DFT results

ScPt4Al3 (R-3m), (11-20) surface, 4.3 Å film; DFT (PBEsol); E$_{vac}$ − E$_F$ 4.42 eV
Mn2FeGa (F-43m), (110) surface, 4.0 Å film; DFT (PBEsol); E$_{vac}$ − E$_F$ 4.62 eV
SnPtGe (tin platinum germanide) (F$\bar{4}$3m, cubic), (110) facet, 11.0 Å thick; DFT (PBEsol); E$_{vac}$ − E$_F$ 4.63 eV
ZrV$_2$Te$_6$ (zirconium vanadium telluride) (C2/m, monoclinic), isolated sheet, 1-layer; rVV10; E$_{vac}$ − E$_F$ 5.00 eV